DFT results

According to r²SCAN, YbIr3B in Pm-3m has a density of 17.30 g/cm³, an energy above competing phases of 78 meV/atom, a cohesive energy of 6.48 eV/atom and a states at Fermi level of 1.40 per eV per atom.